Simulation summary

B2GP-PLYP-D3(BJ)//ωB97X-D3(BJ) gives the gas-phase dissociative electron attachment e⁻ + IrO2I → IrO2⁻ + I (remark: not checked against measurements) a thermochemical threshold energy at 0 K of -0.68 eV.
r2SCAN on r2SCAN+rVV10 geometries gives a surface Si atom (bonded to 3 Si and 4 Ti, and to C of the adsorbate; 0.1 Å above the adsorbate-free surface's top heavy atom; one of 2 alike) beside intact adsorbed thiophene on pristine C54 TiSi₂(001) (0.64 nm⁻² coverage) (remark: the thin slab distorts; the surface is metastable, as it has a lower form) a Bader charge of Si (ground state) of 0.17 e and a Bader charge of Si (with the core hole, counting its charge) of -0.53 e.
transition-state theory on RPBE with PBEsol's prefactor gives a single Mo adatom at a B step (with a triangular microfacet) of Rh(111) (remark: the same calculation in r2SCAN+rVV10 missed its lab check on barriers; the adatom is metastable, as it's lower once it enters or rearranges the surface; the prefactor is assumed, and may be tenfold off; only a scale, as the barrier is under 3 kT) a rate per path of descending the step by exchange (25 °C) of 2.4e+11 s⁻¹, a rate per path of descending the step by exchange (100 °C) of 4.1e+11 s⁻¹, a rate per path of descending the step by exchange (250 °C) of 7.5e+11 s⁻¹ and a rate per path of descending the step by exchange (400 °C) of 1.1e+12 s⁻¹.
optB88-vdW//rev-vdW-DF2 gives Mo(NH₂)(CO)(ad) → Mo(NH)(CO)(ad) + H(ad) on β-Mo₂N(001) (Mo/N-terminated) (remark: this method puts whole depositions too far uphill) a reaction energy (each species adsorbed separately) of 0.08 eV.